{"compound": "rocksalt FRb", "space_group": "Fm-3m", "method": "revPBE+D3", "E_f [eV per atom]": -2.72, "measured": "formation enthalpy = -133.2 kcal/mol, or -2.888 eV/atom (298 K)"}
{"compound": "B₃KO₅", "space_group": "P2₁/c", "method": "revPBE+D3", "cell length a [angstrom]": 9.375, "b-axis lattice constant [angstrom]": 6.696, "lattice parameter c [angstrom]": 21.202, "crystallographic angle β [degrees]": 94.55}